Within B2GP-PLYP-D3(BJ)//ωB97X-D3(BJ), gaseous AlMe2(AsH3)⁻ (singlet, in loosely held pieces, anion of: (arsine)dimethylaluminium) (remark: another form is lower in this method) is found to have an E<sub>el</sub>(S = 1) − E<sub>el</sub>(S = 0) of 0.27 eV. Within r²SCAN-D4//ωB97X-D3(BJ), gaseous Ni(dmae)2 (name: bis(2-dimethylaminoethoxo)nickel) is found to have an E<sub>el</sub>(S = 1) − E<sub>el</sub>(S = 0) of 0.23 eV.